First-principles data

Fe5Al8 (space group I-43m) was studied in r2SCAN, where its density of states within about 0.4 eV of the Fermi energy equals 0.354 states/eV per atom, its degree of spin polarisation around EF equals -32.93 % and its largest local spin magnetic moment μ_spin equals 2.190 μB.
Within HSE06, Mn_Co in C15 Co₂Ti (1 of 16 replaced) (remark: doubtful: the average over energy may be far from the value at the Fermi level itself, and can even change the other way) is found to have a density of states within about 0.4 eV of the Fermi energy of 0.781 states/eV per atom.
Within r2SCAN, Cu_Rh in trigonal MnPRh (space group P31m) (1 of 9 replaced) is found to have a density of states within about 0.4 eV of the Fermi energy of 0.445 states/eV per atom, a degree of spin polarisation around EF of -16.77 %, a total spin moment per cell of 30.24 μB and a largest local spin magnetic moment μ_spin of 3.716 μB.
Within TM, neutral Pt_Se (site 3 of 4) in trigonal Pt₅S₅Se₄Te (space group P3m1) (45-site supercell) is found to have a density of states within about 0.4 eV of the Fermi energy of 0.212 states/eV per atom.
triclinic Ag₂AsSSe₃Zn (space group P1) was studied in r2SCAN, where its density of states within about 0.4 eV of the Fermi energy equals 0.307 states/eV per atom and its formation energy referenced to the I-4 phases of Ag₂ZnAsS₄ and Ag₂ZnAsSe₄ equals 1.633 meV atom⁻¹.
Within HSE06, Mg_Al (site 3 of 3) in hexagonal Al₅Mo (space group P6₃22) (1 of 40 replaced) is found to have a density of states within about 0.4 eV of the Fermi energy of 0.149 states/eV per atom.
Within optB86b-vdW, Bi_Ge in trigonal Ge₂Ta (space group P3₂12) (1 of 18 replaced) is found to have a density of states within about 0.4 eV of the Fermi energy of 0.330 states/eV per atom.
Ag_Pt (next to 6 Zn) in orthorhombic La₂Pt₅Zn₅ (space group Pmmm) (1 of 10 replaced) was studied in r2SCAN, where its density of states within about 0.4 eV of the Fermi energy equals 0.456 states/eV per atom.
Within r2SCAN+rVV10, tetragonal Ag₂FePd₉ (space group P4/mmm) is found to have a density of states within about 0.4 eV of the Fermi energy of 0.810 states/eV per atom, a degree of spin polarisation around EF of -26.16 % and a largest local spin magnetic moment μ_spin of 3.609 μB.
Neutral V_Sn in tetragonal Co₂MnSn (space group P4/mmm) (32-site supercell) was studied in r2SCAN, where its density of states within about 0.4 eV of the Fermi energy equals 0.503 states/eV per atom, its degree of spin polarisation around EF equals -18.02 %, its total spin moment per cell equals 50.43 μB and its largest local spin magnetic moment μ_spin equals 3.664 μB.
Within HISS+SOC, neutral V_N (site 2 of 3) in trigonal AsB₆N₃P₂ (space group P3m1) (48-site supercell) is found to have a density of states within about 0.4 eV of the Fermi energy of 0.071 states/eV per atom.
Within HSE06, neutral Hᵢ in trigonal AsO₆PbPt (space group P312) (27-site supercell) is found to have a density of states within about 0.4 eV of the Fermi energy of 0.204 states/eV per atom.